First-principles data

Q: What does scalar-relativistic r2SCAN give for the B–Co pair (neutral atoms, isolated) (lowest electronic state found, classical scattering by the repulsive part of the potential, by centre-of-mass energy) (remark: not checked against measurements)?
A: The transport cross section at 100 eV is 1.70 Å², the transport cross section at 300 eV is 0.981 Å², the transport cross section at 1000 eV is 0.436 Å² and the transport cross section at 3000 eV is 0.176 Å².

Task: estimate the r2SCAN meta-GGA result for the Al-decorated Σ5 (310)[001] symmetric tilt grain boundary in bcc Mo (1.27 solute atoms per nm²) (remark: this method missed its lab check).
Answer: ΔE_seg of the lowest-energy segregation site vs. the most stable bulk Mo site (negative = favourable) -0.14 eV

Q: What does a mean-field microkinetic model on optB88-vdW//rev-vdW-DF2 (worse than guessing on published processes) give for thermal ALD of RuAl on Al-terminated RuAl(100) from Ru(Me-amd)2(CO)2, then AlH(CH3)2 (doses: 10 Pa for 2 s then 100 Pa for 10 s, with 5 s purges, Me-amd: N,N'-dimethylacetamidinate) (remark: this model missed its lab check; depends on steps whose barriers are unknown; growth from the precursor alone may be false; the precursor already loosens a ligand as it lands; the model has no sink for the precursor's carbon, so any that stays limits growth; some by-products' volatility is assumed; unlimited, CVD-like growth from an endless supply of gas, off the film's composition, with solid C favoured; the co-reactant alone keeps depositing its own metal)?
A: The net Al GPC at 400 °C is 200 atoms/nm² and the net Ru GPC at 400 °C is 0.48 atoms/nm².

Q: What does LAK on r2SCAN geometries give for an O atom (bonded to 2 In and 1 Zn; 3.83 Å from the defect) at interstitial H (charge -1; as a hydroxyl; nearest metals Zn at 2.4 Å, Zn at 2.4 Å, Ga at 2.7 Å, In at 3.0 Å and Zn at 3.4 Å) in amorphous InGaZnO4 of low density (5.24 g/cm³) (remark: such values missed their lab check; a learned potential made the glass; metals trap two of the electrons, and in HSE06 such forms are almost never as stable as charge +1; includes a lasting rearrangement of the glass)?
A: The ¹⁷O C_Q is 4.01 MHz.

Q: What does HISS give for a peroxide defect formed by hole self-trapping (charge state +2) in amorphous In-Ga-Zn-O (In:Ga:Zn = 1:2:1) (on atoms within a few Å of an O site at the top of the valence band, originally bonded to Ga at 1.92 Å, Zn at 1.92 Å, Zn at 1.95 Å, In at 2.41 Å) (remark: a learned potential made the glass; not checked against measurements, and a related check on crystals missed; one site in one model)?
A: The (0/2+) transition level below the conduction band is 1.82 eV and the (0/2+) transition level above the valence band is 1.67 eV.

Task: estimate the rev-vdW-DF2 result for SiBr2Cl(a) → SiBrCl(a) + Br(a) on the Si-terminated (112) face of the tetragonal polymorph of MoSi2 (remark: not checked against measurements).
Answer: energy of reaction with all species adsorbed separately -0.39 eV

Task: estimate the transition-state theory on optB88-vdW//r2SCAN+rVV10 result for the reaction N-H* + HfCp(NMe2)3 → N-Hf(C5H5)(NMe2)2* + HNMe2 (HfCp(NMe2)3 = (cyclopentadienyl)tris(dimethylamido)hafnium) at a full inhibitor layer of acetic acid (bound by AcOH + NH2* → C2H3O2* + NH3; 4.3 per nm²), less one molecule per cell, on amorphous Si3N4 surface with 4.3 NH2 nm⁻² and 4.3 NH nm⁻² (1.16 nm² cell, gas at 10 Pa) (remark: not checked against measurements; its edge-sharing tetrahedra may be unusually reactive; one patch of a glass that a learned potential made; the slab has a lower form; with estimated vibrations).
Answer: common logarithm of the net per-site reaction rate in s⁻¹ at 150 °C, competition from other reactions ignored -9.0, common logarithm of the net per-site reaction rate in s⁻¹ at 250 °C, competition from other reactions ignored -8.2 and common logarithm of the net per-site reaction rate in s⁻¹ at 350 °C, competition from other reactions ignored -7.7

Task: estimate the DFT (PBEsol) result for a (111) superlattice of rock-salt MgO and BeO (2 and 1 cation planes in turn, stress-free, space group P1, pseudocubic axes a ≤ b ≤ c) (remark: not checked against measurements; the rock-salt cell is probably only metastable; the rock-salt cell is far from its ideal form; functionals give different space groups).
Answer: mean Mg polar displacement along the a axis 0.098 Å, b component of the average Mg polar displacement 0.094 Å, average polar displacement of Mg along c 0.151 Å and ionic polarization calculated from formal charges 45.9 μC/cm²

Q: What does transition-state theory on rev-vdW-DF2//r2SCAN+rVV10 give for the reaction Ru(chd)(CO)3 → C9H7O3Ru* + H* (by C-H scission; Ru(chd)(CO)3 = tricarbonyl(1,3-cyclohexadiene)ruthenium) at a full inhibitor layer of 3-hexyne (bound by hexyne → C6H9* + ½ H2; 3.2 per nm²) on bare ruthenium(0001) (1.57 nm² cell, gas at 10 Pa) (remark: not checked against measurements; a product has no bond to the surface, and might desorb; an unconfirmed saddle; assumes that the H is carried off; the inhibitors move aside, over an unknown barrier; with estimated vibrations)?
A: The common logarithm of the net per-site reaction rate in s⁻¹ at 150 °C, competition from other reactions ignored is -23.3, the common logarithm of the net per-site reaction rate in s⁻¹ at 250 °C, competition from other reactions ignored is -19.6 and the common logarithm of the net per-site reaction rate in s⁻¹ at 350 °C, competition from other reactions ignored is -17.1.

Q: What does r2SCAN ΔSCF on r2SCAN+rVV10 geometries give for a C atom (in C2H5Zn; bonded to 3 H and C) of reacted ZnEt2 (split into C2H5Zn (on O) and C2H5 (on Al)) on clean α-Al2O3(0001) slab (coverage 0.73 per nm²) (remark: not checked against measurements; other products may be lower)?
A: The core-level C 1s binding-energy shift (relative to C bonded to 3 H and C in gaseous ZnEt2) is 0.20 eV, the initial-state part of the C 1s shift (relative to C bonded to 3 H and C in gaseous ZnEt2) is 1.35 eV and the final-state (screening) part of the C 1s shift (relative to C bonded to 3 H and C in gaseous ZnEt2) is -1.15 eV.

Task: estimate the harmonic transition-state theory on optB88-vdW//rev-vdW-DF2 result for the surface reaction H2O* + I* → HI* + OH* on the Si-terminated TaSi2(10-12) surface (remark: the same calculation in rev-vdW-DF2 missed its lab check on barriers; the surface itself rearranges).
Answer: log10 k_fwd (s⁻¹ per site, unit coverages) at 200 °C 4.6, log10 k_fwd (s⁻¹ per site, unit coverages) at 300 °C 5.9 and log10 k_fwd (s⁻¹ per site, unit coverages) at 400 °C 6.8

Task: estimate the CCSD(T)//ωB97X-D3(BJ) result for the gas-phase dissociation TiCpH → TiCp + H (remark: not checked against measurements; a ground state's spin is unsure).
Answer: 0 K bond dissociation energy 3.20 eV